First-principles data

Formula	Symmetry	System	Method	Result
CoAgAl2	P4/mmm	(001) in-plane biaxial strain of -1%	DFT-PBEsol	calculated energy gap 0.00 eV
AlP3N4	P-6m2	-	r²SCAN+rVV10	calculated energy gap 0.00 eV
SnGeF8	C2/m	-	PBE+D3(BJ)	orientationally averaged effective hole mass (harmonic average) 3.284 m0; Voigt–Reuss–Hill shear modulus 33.28 GPa; E_Hill 77.16 GPa; VRH Poisson's ratio 0.159
CdCo2GeO5	P4/nmm	-	PBE+U	largest atomic spin magnetic moment 2.730 μ_B